crystal & system & functional & remark & ionisation energy [eV] \\
\hline
B$_{3}$GaN$_{2}$P$_{2}$ & sheet, uniaxially strained in-plane by +2%, normal to a shortest lattice vector & LAK & doubtful & 5.32 \\
Ga$_{2}$InSe$_{2}$Te & sheet, uniaxially strained in-plane by +3%, normal to a shortest lattice vector, remaining dimensions unchanged & r2SCAN & doubtful & 5.53 \\
BiSbTe$_{3}$ & sheet, +4% uniaxial strain along the shortest lattice vector, other dimensions fixed & PBEsol+D3(BJ) & - & 5.21 \\
B$_{2}$NSb & sheet & PBE0@PBE & - & 5.26 \\
GeO & sheet & PBEsol & - & 5.59 \\
PbFI & sheet & r2SCAN & - & 6.87 \\
AlB$_{3}$N$_{2}$P$_{2}$ & sheet & N12-SX & doubtful & 5.87 \\
ClCrO & sheet, uniaxially strained in-plane by +1%, normal to a shortest lattice vector & r2SCAN & - & 6.57 \\
SSe$_{3}$SnZr & sheet, uniaxially strained in-plane by +2%, normal to a shortest lattice vector, remaining dimensions unchanged & HSE06 & doubtful & 6.52 \\
S$_{2}$SeTeW$_{2}$ & sheet & TASK & doubtful & 5.53 \\
O$_{2}$Pt & sheet, at the lattice parameters of SnO$_{2}$ & HSE06@PBE & - & 7.95 \\
InGaSSe & sheet, +0.75% biaxial strain in its plane & r2SCAN & doubtful & 5.72 \\
HfSe$_{8}$Ti$_{2}$Zr & sheet, uniaxially strained in-plane by +1%, normal to a shortest lattice vector & r2SCAN & - & 5.67 \\
Hf$_{4}$Se$_{10}$Zr & sheet, biaxially strained in plane by +1.5% & HSE06 & - & 6.35 \\
Ge$_{3}$S$_{4}$Se$_{2}$ & sheet & PBEsol & - & 5.70 \\
CdI$_{2}$ & sheet & LDA & - & 6.35 \\
SeSn$_{2}$Te & sheet & MS2 & - & 4.13 \\
GeO$_{4}$Sn & sheet & PBEsol & - & 8.47 \\
Hf2SSe3 & sheet & PBEsol & - & 5.57 \\
BiGeScTe$_{4}$ & sheet, biaxially strained in plane by +3% & HSEsol & doubtful & 6.33 \\
SeSn & sheet, biaxially strained in plane by +3% & PBEsol & - & 4.59 \\
CdO$_{6}$Sn$_{5}$ & sheet & vdW-DF-cx & doubtful & 4.94 \\
Hg6TeS3Se2 & sheet, +0.8% biaxial strain in its plane & SCAN & doubtful & 5.44 \\
Bi$_{2}$Ge$_{2}$Se$_{5}$ & sheet & TPSS & - & 5.61 \\